Simulation summary

bare W(110), O atom (in C3NiO3; bonded to C) of the adsorbed product of the step Ni(CO)4 → Ni(CO)3* + CO*, coverage 0.88 per nm² by RPBE ΔSCF on r2SCAN+rVV10 geometries (remark: its lab check passed, but had no case like this; the product may have lower forms; a charge-transfer final state, so the main line may lie higher) -> EB(O 1s) (EF = 0, calibrated to one experimental line) 532.61 eV
α-quartz SiO2(0001) with 9.7 geminal silanols per nm², surface O atom (bonded to H and Si, and to In of the adsorbate; donating an H bond to O; 0.2 Å below the adsorbate-free surface's top heavy atom) beside intact adsorbed InCl3, coverage 0.70 per nm² by r2SCAN ΔSCF on r2SCAN+rVV10 geometries (remark: its lab check passed, but had no case like this) -> O 1s binding energy (referenced to the vacuum level of the adsorbate-free surface, calibrated to one measured line) 538.79 eV, O 1s CLS relative to the substrate component 0.79 eV, ΔBE_initial(O 1s) vs. substrate peak 0.88 eV, final-state component of the O 1s CLS (referenced to the substrate line) -0.09 eV
bare amorphous Al2O3, surface O atom (bonded to 3 Al; 1.3 Å below the adsorbate-free surface's top heavy atom) beside intact adsorbed acetic acid, coverage 0.90 per nm² by PBEsol ΔSCF on r2SCAN+rVV10 geometries (remark: one small patch, and a learned potential made the glass; at best metastable, as a reacted form is lower) -> O 1s binding energy (referenced to the vacuum level of the adsorbate-free surface, calibrated to one measured line) 537.36 eV, O 1s CLS relative to the substrate component 0.47 eV
Ge(100)-p(2×2) (clean, buckled dimers), O atom (bonded to H and C) of intact adsorbed CF3COOH, coverage 0.78 per nm² by PBEsol ΔSCF on r2SCAN+rVV10 geometries -> O 1s binding energy (referenced to the vacuum level of the adsorbate-free surface, calibrated to one measured line) 537.42 eV
amorphous InGaZnO4 surface at a coverage of 6.9 OH per nm², surface O atom (bonded to Ga and In, and to Zn of the adsorbate; 0.4 Å below the adsorbate-free surface's top heavy atom; one of 2 alike) beside the adsorbed product of the step O-H* + O-ZnEt* → (O)2Zn* + C2H6 (earlier: ZnEt2 binds at O-H and loses Et as C2H6), coverage 0.86 per nm² by PBEsol ΔSCF on r2SCAN+rVV10 geometries (remark: its lab check passed, but had no case like this; one small patch, and a learned potential made the glass; the surface is metastable, as it has a lower form; the product may have lower forms) -> O 1s binding energy (referenced to the vacuum level of the adsorbate-free surface, calibrated to one measured line) 535.10 eV, O 1s CLS relative to the substrate component 0.46 eV
clean m-ZrO2(-111), O atom (in C9H21O3Ti; bonded to C and Ti, and to Zr of the surface; one of 2 alike) of reacted Ti(OiPr)4 (split into C9H21O3Ti (on O and Zr) and C3H7O (on Zr)), coverage 0.56 per nm² by HSE06 ΔSCF on r2SCAN+rVV10 geometries (remark: its lab check passed, but had no case like this; other products may be lower) -> O 1s binding energy (referenced to the vacuum level of the adsorbate-free surface, calibrated to one measured line) 536.73 eV, O 1s CLS relative to the substrate component 1.55 eV
amorphous Ta2O5 surface at a coverage of 4.7 OH per nm², surface O atom (bonded to Ta, and to Hf of the adsorbate; level with the adsorbate-free surface's top heavy atom) beside the adsorbed product of the step O-H* + O-Hf(NEtMe)3* → (O)2Hf(NEtMe)2* + HNEtMe (earlier: Hf(NEtMe)4 binds at O-H and loses NEtMe as HNEtMe), coverage 0.79 per nm² by HSE06 ΔSCF on r2SCAN+rVV10 geometries (remark: its lab check passed, but had no case like this; one small patch, and a learned potential made the glass; the surface is metastable, as it has a lower form; the product may have lower forms) -> O 1s binding energy (referenced to the vacuum level of the adsorbate-free surface, calibrated to one measured line) 534.73 eV, O 1s CLS relative to the substrate component -0.58 eV
clean (111) facet of bixbyite-structured In2O3, O atom (bonded to Mo) of intact adsorbed MoO2Cl2, coverage 0.56 per nm² by PBEsol ΔSCF on r2SCAN+rVV10 geometries (remark: its lab check passed, but had no case like this; at best metastable, as a reacted form is lower; less sure, as electrons probably drifted into a level that the hole pulls down) -> O 1s binding energy (referenced to the vacuum level of the adsorbate-free surface, calibrated to one measured line) 536.58 eV, O 1s CLS relative to the substrate component 1.47 eV
clean β-Ga2O3(010) slab, surface O atom (bonded to Ga, and to C of the adsorbate; 0.2 Å above the adsorbate-free surface's top heavy atom) beside intact adsorbed acetylacetone (enol), coverage 0.73 per nm² by HSE06 ΔSCF on r2SCAN+rVV10 geometries (remark: its lab check passed, but had no case like this; the surface is metastable, as it has a lower form; at best metastable, as a reacted form is lower; a bond of the surface opens) -> O 1s binding energy (referenced to the vacuum level of the adsorbate-free surface, calibrated to one measured line) 536.66 eV, O 1s CLS relative to the substrate component 0.37 eV
adsorbate-free Ti (0001) facet, O atom (in CHO2; bonded to C, and to 3 Ti of the surface; one of 2 alike) of reacted HCOOH (split into CHO2 (on Ti) and H (on Ti)), coverage 0.84 per nm² by r2SCAN ΔSCF on r2SCAN+rVV10 geometries (remark: its lab check passed, but had no case like this; other products may be lower) -> EB(O 1s) (EF = 0, calibrated to one experimental line) 532.17 eV
hydroxylated anatase TiO2(001) at a terminal OH coverage of 4.7 nm⁻², O atom (bonded to C, and to Ti of the surface) of intact adsorbed EtCOOH, coverage 0.78 per nm² by PBEsol ΔSCF on r2SCAN+rVV10 geometries (remark: the real surface's full reconstruction is left out) -> O 1s binding energy (referenced to the vacuum level of the adsorbate-free surface, calibrated to one measured line) 537.73 eV, O 1s CLS relative to the substrate component 2.04 eV
Pt(111), with a quarter layer of O in fcc hollows (2×2), surface O atom (bonded to 2 Pt, and to Ru of the adsorbate; 0.3 Å above the adsorbate-free surface's top heavy atom) beside the adsorbed product of the step Ru(dmbd)(CO)3 → Ru(dmbd)(CO)2* + CO* (dmbd = 2,3-dimethylbutadiene), coverage 0.94 per nm² by r2SCAN ΔSCF on r2SCAN+rVV10 geometries (remark: its lab check passed, but had no case like this; the program warned about the relaxation's electronic state; the product may have lower forms) -> EB(O 1s) (EF = 0, calibrated to one experimental line) 529.58 eV
a-HfO2 with F coverage of 6.7 nm⁻², O atom (bonded to H and C; donating an H bond to F) of intact adsorbed acetic acid, coverage 0.84 per nm² by r2SCAN ΔSCF on r2SCAN+rVV10 geometries (remark: its lab check passed, but had no case like this; one small patch, and a learned potential made the glass; the surface is metastable, as it has a lower form; at best metastable, as a reacted form is lower; a bond of the surface opens) -> O 1s binding energy (referenced to the vacuum level of the adsorbate-free surface, calibrated to one measured line) 540.12 eV, O 1s CLS relative to the substrate component 4.49 eV, ΔBE_initial(O 1s) vs. substrate peak 2.60 eV, final-state component of the O 1s CLS (referenced to the substrate line) 1.89 eV
ZnO(0001) (wurtzite, hydroxylated, 5.6 bridging OH/nm²), surface O atom (bonded to H and 2 Zn; donating an H bond to O; 0.2 Å above the adsorbate-free surface's top heavy atom; one of 2 alike) beside intact adsorbed N2H4, coverage 0.92 per nm² by PBEsol ΔSCF on r2SCAN+rVV10 geometries (remark: the slab has an unscreened polarization field; the slab's own field lowers the top's lines by roughly 0.2 eV against the substrate's; a bond of the surface opens) -> O 1s binding energy (referenced to the vacuum level of the adsorbate-free surface, calibrated to one measured line) 534.12 eV, O 1s CLS relative to the substrate component 0.59 eV
Ir(111), with a quarter layer of O in fcc hollows (2×2), O atom (bonded to C and Ti) of intact adsorbed Ti(OMe)4, coverage 0.98 per nm² by PBEsol ΔSCF on r2SCAN+rVV10 geometries (remark: its lab check passed, but had no case like this; a bond of the surface opens) -> EB(O 1s) (EF = 0, calibrated to one experimental line) 531.41 eV
amorphous SiO2 between Mo(110) electrodes with 1.8 more O per nm², O atom (bonded to 2 Si at 1.62 Å and 1 La at 2.91 Å; bonded to the added La; 3.8 Å into the amorphous SiO2 from the electrode's outer plane) at La on Mo's site (1.6 Å into the amorphous SiO2 from the electrode's outer plane) in a stack by PBEsol ΔSCF on r2SCAN geometries (remark: atoms' shifts narrowly missed their lab check; one small model of the interface; the stack has a lower, rebuilt form; includes a wider rearrangement of the stack; atoms move off their sites; the oxide's binding energies are probably too high) -> O 1s core-electron binding energy (CEBE) from the Fermi level, with one-line calibration to experiment 533.02 eV
adsorbate-free Cu (100) facet, O atom (in CO; bonded to C) of the adsorbed product of the step CoCp(CO)2 → Co(C5H5)(CO)* + CO*, coverage 0.99 per nm² by r2SCAN ΔSCF on r2SCAN+rVV10 geometries (remark: its lab check passed, but had no case like this; the product may have lower forms) -> EB(O 1s) (EF = 0, calibrated to one experimental line) 531.14 eV
adsorbate-free Co (0001) facet, O atom (in CO; bonded to C; one of 2 alike) of the adsorbed product of the step Co(C5H5)(CO)* → Co(C5H5)* + CO* (earlier: CoCp(CO)2 dissociates at its bond to CO), coverage 1.19 per nm² by r2SCAN ΔSCF on r2SCAN+rVV10 geometries (remark: its lab check passed, but had no case like this; the product may have lower forms) -> EB(O 1s) (EF = 0, calibrated to one experimental line) 532.02 eV
clean InP(110) slab, O atom (bonded to H and O, and to In of the surface) of intact adsorbed H2O2, coverage 0.68 per nm² by r2SCAN ΔSCF on r2SCAN+rVV10 geometries (remark: its lab check passed, but had no case like this; at best metastable, as a reacted form is lower; less sure, as electrons probably drifted into a level that the hole pulls down) -> O 1s binding energy (referenced to the vacuum level of the adsorbate-free surface, calibrated to one measured line) 538.67 eV
bare TiN(100), O atom (in C11H10Co2O5; bonded to C, and to Ti of the surface; O-C 1.19 Å, O-surface Ti 2.28 Å; one of 3 alike) of the adsorbed product of the step CCTBA → CO* + C11H10Co2O5* (CCTBA dissociates at its Co-C bond), coverage 0.86 per nm² by r2SCAN ΔSCF on r2SCAN+rVV10 geometries (remark: its lab check passed, but had no case like this; the product may have lower forms) -> EB(O 1s) (EF = 0, calibrated to one experimental line) 533.00 eV
(0001) face of hexagonal-phase La2O3 after hydroxylation, with OH at an areal density of 10.0 nm⁻², O atom (in C3H7AlO; bonded to C and Al) of the adsorbed product of the step O-H* + O-AlMe(OiPr)* → (O)2Al(OiPr)* + CH4 (earlier: AlMe2(OiPr) monomer binds at O-H and loses Me as CH4), coverage 0.83 per nm² by HSE06 ΔSCF on r2SCAN+rVV10 geometries (remark: its lab check passed, but had no case like this; one of several forms of this termination; the surface is metastable, as it has a lower form; the product may have lower forms; a little less sure, as it converged slowly) -> O 1s binding energy (referenced to the vacuum level of the adsorbate-free surface, calibrated to one measured line) 534.95 eV
amorphous Si3N4 with surface densities of 4.3 F per nm² and 4.3 NH per nm², O atom (in C2H3O2; bonded to C, and to Si of the surface) of reacted acetic acid (split into C2H3O2 (on Si) and H (on N)), coverage 0.86 per nm² by r2SCAN ΔSCF on r2SCAN+rVV10 geometries (remark: its lab check passed, but had no case like this; one small patch, and a learned potential made the glass; the surface is metastable, as it has a lower form; other products may be lower) -> O 1s binding energy (referenced to the vacuum level of the adsorbate-free surface, calibrated to one measured line) 537.59 eV
clean Cu2O(111) slab, surface O atom (bonded to 3 Cu, and to Zn of the adsorbate; 0.3 Å below the adsorbate-free surface's top heavy atom) beside reacted ZnEt2 (split into C2H5Zn (on Cu and O) and C2H5O (with O from the slab, with no bond to the surface)), coverage 0.81 per nm² by PBEsol ΔSCF on r2SCAN+rVV10 geometries (remark: its lab check passed, but had no case like this; another termination may be more stable; the surface is metastable, as it has a lower form; includes a rearrangement of the slab; other products may be lower) -> O 1s binding energy (referenced to the vacuum level of the adsorbate-free surface, calibrated to one measured line) 535.78 eV, O 1s CLS relative to the substrate component -0.23 eV
bare GaAs(110), O atom (bonded to H and C) of intact adsorbed HCOOH, coverage 0.74 per nm² by r2SCAN ΔSCF on r2SCAN+rVV10 geometries (remark: its lab check passed, but had no case like this; less sure, as electrons probably drifted into a level that the hole pulls down) -> O 1s binding energy (referenced to the vacuum level of the adsorbate-free surface, calibrated to one measured line) 539.12 eV
Ti3AlC(001)/a-HfO2/Ti3AlC(001) stack, added O atom (bonded to 1 Al at 1.85 Å, 1 Hf at 2.02 Å and 2 Ti at 2.22 to 2.36 Å; 1.2 Å outside the electrode's outer plane) at interstitial O (1.2 Å outside the electrode's outer plane) in a stack by r2SCAN ΔSCF (remark: atoms' shifts narrowly missed their lab check; one small model of the interface; includes a wider rearrangement of the stack; the stack's own moments are left out; the oxide's binding energies are probably too high) -> O 1s core-electron binding energy (CEBE) from the Fermi level, with one-line calibration to experiment 530.98 eV
dimerized Si(100) (2×1) fully covered by OH/H pairs, one per dimer, with the OH groups in line along one side of the row, O atom (in a molecule with no bond to the surface; bonded to H and C; donating an H bond to O) of intact adsorbed EtCOOH, coverage 0.85 per nm² by PBEsol ΔSCF on r2SCAN+rVV10 geometries (remark: the surface is metastable, as it has a lower form; at best metastable, as a reacted form is lower) -> O 1s binding energy (referenced to the vacuum level of the adsorbate-free surface, calibrated to one measured line) 538.02 eV
a-Si2N2O whose surface holds 1.7 NH2, 3.4 OH and 3.4 NH per nm², O atom (bonded to Si of the surface) of reacted O2 (split into O (on N) and O (on Si)), coverage 0.85 per nm² by PBEsol ΔSCF on r2SCAN+rVV10 geometries (remark: its lab check passed, but had no case like this; one small patch, and a learned potential made the glass; the surface is metastable, as it has a lower form; other products may be lower; less sure, as electrons probably drifted into a level that the hole pulls down) -> O 1s binding energy (referenced to the vacuum level of the adsorbate-free surface, calibrated to one measured line) 534.61 eV, O 1s CLS relative to the substrate component -1.74 eV
bare In0.5Ga0.5As(110), O atom (bonded to H and C) of intact adsorbed acetic acid, coverage 0.69 per nm² by r2SCAN ΔSCF on r2SCAN+rVV10 geometries (remark: its lab check passed, but had no case like this; the alloy is an ordered stand-in; less sure, as electrons probably drifted into a level that the hole pulls down) -> O 1s binding energy (referenced to the vacuum level of the adsorbate-free surface, calibrated to one measured line) 538.77 eV
clean diamond(100) in the symmetric-dimer (2×1) structure, O atom (bonded to Mo, and to C of the surface) of intact adsorbed MoO2Cl2, coverage 0.99 per nm² by r2SCAN ΔSCF on r2SCAN+rVV10 geometries (remark: its lab check passed, but had no case like this; partly dissociated, with a bond stretched by over 18%) -> O 1s binding energy (referenced to the vacuum level of the adsorbate-free surface, calibrated to one measured line) 536.99 eV
clean p(2×2)-reconstructed Si0.5Ge0.5(100) surface with asymmetric dimers, O atom (bonded to C) of intact adsorbed CO, coverage 0.82 per nm² by HSE06 ΔSCF on r2SCAN+rVV10 geometries (remark: one random arrangement of the alloy; less sure, as electrons probably drifted into a level that the hole pulls down) -> O 1s binding energy (referenced to the vacuum level of the adsorbate-free surface, calibrated to one measured line) 538.41 eV
bare θ-TaN(0001), ending in Ta, O atom (bonded to 3 Ta of the surface; one of 4 alike) of reacted RuO4 (split into Ru (on Ta) and 4 × O (on Ta)), coverage 1.12 per nm² by PBEsol ΔSCF on r2SCAN+rVV10 geometries (remark: its lab check passed, but had no case like this; the surface is metastable, as it has a lower form; other products may be lower) -> EB(O 1s) (EF = 0, calibrated to one experimental line) 530.72 eV